Formula, Space group, System, Theory, Remark, Result
rhombohedral Pd5Ni, "R32, no. 155", "Cd substitutional on Pd (next to 3 Ni and 9 Pd), 1 of 20 replaced", PBEsol+DMFT, -, largest persistent d-electron local moment in the paramagnet 0.863 μB; largest equal-time local magnetic moment of any d shell 1.044 μB
RuCo2Ni, P4/mmm, -, PBEsol+DMFT, -, largest persistent d-electron local moment in the paramagnet 0.813 μB; largest equal-time local magnetic moment of any d shell 1.649 μB
2H-BaNiO3, -, "Si substitutional on O, 1 of 18 replaced", PBEsol+DMFT, -, largest persistent d-electron local moment in the paramagnet 0.949 μB; largest equal-time local magnetic moment of any d shell 1.337 μB
orthorhombic BaY3Ru, "Pmma, no. 51", -, PBEsol+DMFT, -, largest persistent d-electron local moment in the paramagnet 0.025 μB; largest equal-time local magnetic moment of any d shell 1.447 μB; quasiparticle mass renormalisation 1.010
rhombohedral SrNiH6, "R-3m, no. 166", "neutral missing H atom, 32-atom simulation cell", PBEsol+DMFT, -, largest persistent d-electron local moment in the paramagnet 0.267 μB; largest equal-time local magnetic moment of any d shell 0.949 μB
rhombohedral V3FeGaSe8, "R3m, no. 160", "neutral antisite Fe on the vanadium sublattice, 26-atom simulation cell", PBEsol+DMFT, "doubtful: the cells may differ in a second way, such as a distortion that only some of them made, so their differences needn't come from the stated change", largest persistent d-electron local moment in the paramagnet 1.950 μB; largest equal-time local magnetic moment of any d shell 2.451 μB
cubic LiZrPdIn, "F-43m, no. 216", "neutral antisite Zr on the Pd sublattice, 32-atom simulation cell", PBEsol+DMFT, -, largest persistent d-electron local moment in the paramagnet 0.000 μB; largest equal-time local magnetic moment of any d shell 0.794 μB
tetragonal ScCoFeGe2, "I-4m2, no. 119", "Zn substitutional on Fe, 1 of 5 replaced", PBEsol+DMFT, -, largest persistent d-electron local moment in the paramagnet 0.347 μB; largest equal-time local magnetic moment of any d shell 1.757 μB
Ti6AsPO, Cm, -, PBEsol+DMFT, -, largest persistent d-electron local moment in the paramagnet 0.201 μB; largest equal-time local magnetic moment of any d shell 1.664 μB; quasiparticle mass renormalisation 1.250
orthorhombic MnAu2, "Pnma, no. 62", -, PBEsol+DMFT, -, largest persistent d-electron local moment in the paramagnet 3.845 μB; largest equal-time local magnetic moment of any d shell 3.932 μB
monoclinic RhPtPd4, "C2/m, no. 12", -, PBEsol+DMFT, -, largest persistent d-electron local moment in the paramagnet 0.480 μB; largest equal-time local magnetic moment of any d shell 1.335 μB; quasiparticle mass renormalisation 1.270
C40 CrSi2, P6222, -, PBEsol+DMFT, -, largest persistent d-electron local moment in the paramagnet 0.039 μB; largest equal-time local magnetic moment of any d shell 1.806 μB
TaPdNiTe3, P21/m, "sheet, 1 layer", PBEsol+DMFT, -, largest persistent d-electron local moment in the paramagnet 0.052 μB; largest equal-time local magnetic moment of any d shell 0.979 μB; quasiparticle mass renormalisation 1.092
tetragonal AgCuAsO4, "I-4, no. 82", -, PBEsol+DMFT, -, largest persistent d-electron local moment in the paramagnet 0.888 μB; largest equal-time local magnetic moment of any d shell 0.961 μB
tetragonal NbAlCo2, "I-4m2, no. 119", -, PBEsol+DMFT, -, largest persistent d-electron local moment in the paramagnet 0.153 μB; largest equal-time local magnetic moment of any d shell 1.747 μB; quasiparticle mass renormalisation 1.264
LaFe2PN, Cmcm, -, PBEsol+DMFT, -, largest persistent d-electron local moment in the paramagnet 0.598 μB; largest equal-time local magnetic moment of any d shell 1.927 μB; quasiparticle mass renormalisation 1.713
scheelite ErCrO4, -, "(001) surface plane, film thickness 5.6 Å", PBEsol+DMFT, -, largest persistent d-electron local moment in the paramagnet 0.930 μB; largest equal-time local magnetic moment of any d shell 1.768 μB; quasiparticle mass renormalisation 2.920
MnAsS4, C2/m, "sheet, 1 layer", PBEsol+DMFT, -, largest persistent d-electron local moment in the paramagnet 2.420 μB; largest equal-time local magnetic moment of any d shell 2.810 μB
CsCrSe2, R-3m, "(11-20) surface, 5.8 Å film", PBEsol+DMFT, -, largest persistent d-electron local moment in the paramagnet 3.376 μB; largest equal-time local magnetic moment of any d shell 3.598 μB
FeIr4Zn, -, "slab model of the (110) surface, thickness ≈ 8 Å, Os substituted for the outermost Fe", PBEsol+DMFT, -, largest persistent d-electron local moment in the paramagnet 0.968 μB; largest equal-time local magnetic moment of any d shell 2.067 μB; quasiparticle mass renormalisation 1.213
tetragonal FeCo5Ga2, "I4/mmm, no. 139", "neutral antisite Fe on the Ga sublattice, 32-atom simulation cell", PBEsol+DMFT, -, largest persistent d-electron local moment in the paramagnet 2.522 μB; largest equal-time local magnetic moment of any d shell 2.755 μB
cubic VWMoMn, "F-43m, no. 216", -, PBEsol+DMFT, -, largest persistent d-electron local moment in the paramagnet 0.195 μB; largest equal-time local magnetic moment of any d shell 1.983 μB
rhombohedral LaNiO3, "R-3c, no. 167", "Ca substitutional on La, 1 of 8 replaced", PBEsol+DMFT, -, largest persistent d-electron local moment in the paramagnet 0.527 μB; largest equal-time local magnetic moment of any d shell 1.334 μB
tetragonal RuIr2Co, "P4/mmm, no. 123", "(110) surface plane, film thickness 5.7 Å", PBEsol+DMFT, -, largest persistent d-electron local moment in the paramagnet 0.799 μB; largest equal-time local magnetic moment of any d shell 1.657 μB; quasiparticle mass renormalisation 1.595